First-principles data

According to r²SCAN, Ga2BN3 in Imm2 (at 5 GPa) has a distance from N to its farthest first-shell neighbor of 1.929 Å and a ΔV/V of -2.020 %.

At the BLYP level, full-Heusler VRu₂Ga shows a calculated electronic band gap of 0.00 eV.